Simulation summary

formula, space group, measured, theory, K_0 [GPa]
ordered Sr₃Mg₀.₅Zn₀.₅, I4/mmm, -, r2SCAN, 16
Al₁₈Mg₃Ti₂, Fd3̄m, -, r2SCAN, 87
Ca₆PtRh, Amm2, -, r2SCAN+rVV10, 30
rock salt HgTe, -, HgTe (F-43m): bulk modulus 47.59 GPa, r2SCAN+rVV10, 59
CaGaOSr₂, P4/mmm, -, r2SCAN+rVV10, 48
C₂Hf₄SbTe, P6̄m2, -, r2SCAN, 153
Au₂Si₂Sr, I4/mmm, -, r2SCAN, 96
La2AgGa, P4/mmm, -, r2SCAN, 54
CoSi₆₄, R3̄m, -, r2SCAN, 97
CaIn2F8, C2/m, -, r2SCAN, 68
IrOSc₃, Cmcm, -, r2SCAN, 132
Y3SiS2, Immm, -, r2SCAN, 84